IrH(PF₃)₄(ads) → Ir(PF₃)₄(ads) + H(ads) on Ir(111) at a PF₃ precoverage of 1.9 nm⁻² (1.61 nm² cell) was studied in optB88-vdW//rev-vdW-DF2 (remark: the same calculation in rev-vdW-DF2 missed its lab check on clean surfaces' barriers; any barrier to entering the layer is left out; no saddle, as the path falls straight to the products; further bonds break past the saddle), where its E_max(proposed path) − E(gas-phase reactant) equals -0.84 eV.
MoI₄(ad) → MoI₃(ad) + I(ad) on β-Mo₂N(001) (Mo/N-terminated) was studied in r2SCAN+rVV10//rev-vdW-DF2 (remark: the same calculation in rev-vdW-DF2 missed its lab check; the program warned about an electronic state; it probably has a faster way to split; no saddle, as the path falls straight to the products; a reactant or product has no intact minimum; further bonds break past the saddle), where its E_max(proposed path) − E(gas-phase reactant) equals -6.74 eV.
Within optB88-vdW//rev-vdW-DF2, the reaction TiBr4* → TiBr3* + Br* on Al-terminated γ-TiAl(110) precovered with 3.7 CH3CH(CH2)CH3 per nm² (1.37 nm² cell) (remark: the same calculation in rev-vdW-DF2 missed its lab check on clean surfaces' barriers; the surface itself rearranges; the layer rearranges into a higher form than its reference, and a lower one may exist; may include a further rebuilding of the surface; getting through the layer probably has a higher barrier; no saddle, as the path falls straight to the products) is found to have an E_max(proposed path) − E(gas-phase reactant) of -0.57 eV.
Within rev-vdW-DF2, the elementary step Al(CH₃)₂Cl* ⟶ Al(CH₃)Cl* + CH₃* on Al₃Ti(110) (Al termination) precovered with 8.6 CH₃/nm² (1.4 nm² cell) (remark: this method missed its lab check on clean surfaces' barriers; the layer has a lower arrangement that the search missed; the surface itself rearranges; the layer rearranges into a lower form than its reference; the layer is metastable; no saddle, as the path falls straight to the products; a reactant or product has no intact minimum) is found to have an E_max(proposed path) − E(gas-phase reactant) of 0.76 eV.
Within rev-vdW-DF2, the elementary step W(CH₃)₆* → W(CH₃)₅* + CH₃* on the Si-terminated tetragonal WSi₂(112) slab bearing 6.4 Cl per nm² (1.24 nm² cell) (remark: this method missed its lab check on clean surfaces' barriers; the layer has a lower arrangement that the search missed; the surface itself rearranges; the layer rearranges into a higher form than its reference, and a lower one may exist; may include a further rebuilding of the surface; any barrier to entering the layer is left out; no saddle, as the path falls straight to the products; further bonds break past the saddle) is found to have an E_max(proposed path) − E(gas-phase reactant) of -0.36 eV.
the elementary step Al(CH₃)₂Cl* → Al(CH₃)₂* + Cl* on CoAl(110) (Al/Co termination, Co precoverage 17.6 nm⁻²) (0.91 nm² cell) was studied in optB88-vdW//rev-vdW-DF2 (remark: the same calculation in rev-vdW-DF2 missed its lab check on clean surfaces' barriers; no saddle, as the path falls straight to the products; a reactant or product has no intact minimum; further bonds break past the saddle), where its E_max(proposed path) − E(gas-phase reactant) equals -1.79 eV.
H₂* → 2 H* on N(CH₃)₂-precovered Mo(110) (4.5 N(CH₃)₂/nm²) (1.12 nm² cell) was studied in optB88-vdW//rev-vdW-DF2 (remark: the same calculation in rev-vdW-DF2 missed its lab check on clean surfaces' barriers; the layer rearranges into a higher form than its reference, and a lower one may exist; any barrier to entering the layer is left out; no saddle, as the path falls straight to the products), where its E_max(proposed path) − E(gas-phase reactant) equals 0.02 eV.
SiI₃CH₃(ads) → SiI₂CH₃(ads) + I(ads) on HfSi(210) (Si termination, b < c < a setting) was studied in rev-vdW-DF2 (remark: this method missed its lab check; it probably has a faster way to split; no saddle was found on the path; the top lies below the separated reactants or products), where its E_max(proposed path) − E(gas-phase reactant) equals -2.44 eV.
Within rev-vdW-DF2, SiH₄(ads) → SiH₃(ads) + H(ads) on NbSi₂(101̄2) (Si termination, Cl precoverage 9.1 nm⁻²) (1.53 nm² cell) (remark: this method missed its lab check on clean surfaces' barriers; the layer has a lower arrangement that the search missed; the surface itself rearranges; the layer rearranges into a higher form than its reference, and a lower one may exist; the search may have missed a lower arrangement of the layer; may include a further rebuilding of the surface; the barrier may be far too high, as the top wasn't joined to the reactant; any barrier to entering the layer is left out; no saddle, as the path falls straight to the products) is found to have an E_max(proposed path) − E(gas-phase reactant) of 0.17 eV.